Simulation summary

Task: estimate the SCAN result for Sc3Mg5 (I4/mmm).
Answer: D(E) averaged from about 0.4 eV below to about 0.4 eV above E_F 0.807 states/eV per atom

Task: estimate the rev-vdW-DF2 result for a Cu-for-Au substitution (Cu_Au) (next to 8 Au and 4 Mo) in Au2NiMo (P4mm) (1 out of 16) (remark: doubtful: the cells may differ in a second way, such as a distortion that only some of them made, so their differences needn't come from the stated change).
Answer: D(E) averaged from about 0.4 eV below to about 0.4 eV above E_F 0.647 states/eV per atom

Q: What does DFT-PBEsol give for a C-for-H substitution (C_H) (9-fold site) in plutonium(III) hydride (P63/mmc) (x_C = 5.56%) (remark: not the ground state)?
A: The D(E) averaged from about 0.4 eV below to about 0.4 eV above E_F is 1.318 states/eV per atom, the electron spin polarization in an energy window around E_F is 97.15 %, the net spin magnetization integrated over the cell is 26.9 μB and the maximum spin magnetic moment on a single atom is 3.908 μB.

Q: What does DFT-r2SCAN give for a neutral Y interstitial (Y_i) in Pd6YCa (P-6m2) (supercell of 24 atoms)?
A: The D(E) averaged from about 0.4 eV below to about 0.4 eV above E_F is 0.332 states/eV per atom.

Task: estimate the optB86b-vdW result for Ga3Pt4Y2Si (P-4m2).
Answer: D(E) averaged from about 0.4 eV below to about 0.4 eV above E_F 0.455 states/eV per atom

Q: What does HSE12 give for a neutral Zr vacancy defect (Vac_Zr) in Ti2ZrN3 (P-3m1) (supercell of 48 atoms)?
A: The D(E) averaged from about 0.4 eV below to about 0.4 eV above E_F is 0.271 states/eV per atom.

Q: What does HSE12s give for Pd3IrGe2Si2 (Pm)?
A: The D(E) averaged from about 0.4 eV below to about 0.4 eV above E_F is 0.198 states/eV per atom.

Task: estimate the DFT-PBEsol result for a neutral Zn vacancy defect (Vac_Zn) (next to 4 Ir and 6 Zn) in Zn8Ir4Ca (I4/mmm) (supercell of 26 atoms).
Answer: D(E) averaged from about 0.4 eV below to about 0.4 eV above E_F 0.432 states/eV per atom

Task: estimate the DFT-HSE06 result for Mo2WTiSi8 (P4/mmm).
Answer: D(E) averaged from about 0.4 eV below to about 0.4 eV above E_F 0.163 states/eV per atom

Task: estimate the MS-B86bl result for ZrCd (P4/nmm).
Answer: D(E) averaged from about 0.4 eV below to about 0.4 eV above E_F 0.707 states/eV per atom

Q: What does r²SCAN+SOC give for Cu substituting for Pb (site 1 of 2) in Pb2ZrNbO6 (R3m) (1 in 8)?
A: The D(E) averaged from about 0.4 eV below to about 0.4 eV above E_F is 0.388 states/eV per atom.

Task: estimate the DFT-PBEsol result for a Si-for-P substitution (Si_P) in orthorhombic PVO4 (Cmcm) (1 out of 6) (remark: not the ground state).
Answer: D(E) averaged from about 0.4 eV below to about 0.4 eV above E_F 0.435 states/eV per atom, electron spin polarization in an energy window around E_F 99.85 %, net spin magnetization integrated over the cell 11 μB and maximum spin magnetic moment on a single atom 1.546 μB

Task: estimate the DFT-HSE06 result for Ti8C5O3 (R-3m).
Answer: D(E) averaged from about 0.4 eV below to about 0.4 eV above E_F 0.283 states/eV per atom

Task: estimate the rMS-RPBEl result for an Au-for-Ga substitution (Au_Ga) in D019 GaFe3 (P63/mmc) (1 out of 6).
Answer: D(E) averaged from about 0.4 eV below to about 0.4 eV above E_F 0.685 states/eV per atom, electron spin polarization in an energy window around E_F -46.76 %, net spin magnetization integrated over the cell 43.89 μB and maximum spin magnetic moment on a single atom 2.543 μB

Task: estimate the r²SCAN+SOC result for a Nb-for-Ti substitution (Nb_Ti) (7-fold site) in Ti5Se4 (I4/m) (1 out of 15).
Answer: D(E) averaged from about 0.4 eV below to about 0.4 eV above E_F 0.689 states/eV per atom

Q: What does r²SCAN+rVV10 give for WCo8 (I4/mmm)?
A: The D(E) averaged from about 0.4 eV below to about 0.4 eV above E_F is 1.043 states/eV per atom, the electron spin polarization in an energy window around E_F is -42.47 % and the maximum spin magnetic moment on a single atom is 1.731 μB.